Calculated properties

crystal & symmetry & case & theory & result \\
\hline
Pt₂Pd₃ & #139 & biaxial ε∥ = +0.5%, (110) plane & SevenNet-l3i5 (machine-learned potential) & lowest optical phonon at the zone centre (negative if imaginary) 60.45 cm⁻¹ \\
SrHg₃Ga & #107 & - & HSE06 & lowest optical phonon at the zone centre (negative if imaginary) 29.52 cm⁻¹ \\
ScHgZnAl & #216 & - & r²SCAN & lowest optical phonon at the zone centre (negative if imaginary) 108.3 cm⁻¹ \\
LiHfRhPb & #216 & - & r²SCAN & lowest optical phonon at the zone centre (negative if imaginary) 129.0 cm⁻¹; mean electronic relative permittivity 18.02; long-wavelength refractive index (mean over directions) 4.245; birefringence (extraordinary less ordinary index) 0.000 \\
SrCu2Te2 & I4/mmm & - & PBEsol & lowest optical phonon at the zone centre (negative if imaginary) 35.08 cm⁻¹ \\
BaRhSbO₆ & #149 & - & r²SCAN & lowest optical phonon at the zone centre (negative if imaginary) 88.70 cm⁻¹ \\
VAu₄ & #139 & biaxial ε∥ = +1.5%, (001) plane & r²SCAN & lowest optical phonon at the zone centre (negative if imaginary) 45.76 cm⁻¹ \\
In₄As₃Sb & #160 & under biaxial strain of -1.5% in the (0001) plane, other dimensions fixed & r²SCAN & lowest optical phonon at the zone centre (negative if imaginary) 30.18 cm⁻¹ \\
Zr₅Li & #123 & - & HSE06 & lowest optical phonon at the zone centre (negative if imaginary) 53.76 cm⁻¹ \\
2H-niobium disulfide & - & under +2.25% shear between [1-100] and [0001] & HSE06+D3(BJ) & lowest optical phonon at the zone centre (negative if imaginary) 43.57 cm⁻¹ \\
In₂Ga₃Sb₃As₂ & #160 & - & r²SCAN & lowest optical phonon at the zone centre (negative if imaginary) 31.57 cm⁻¹ \\
Pt₃S₂Se₄ & #164 & - & r2SCAN+D3(BJ) & lowest optical phonon at the zone centre (negative if imaginary) 25.23 cm⁻¹ \\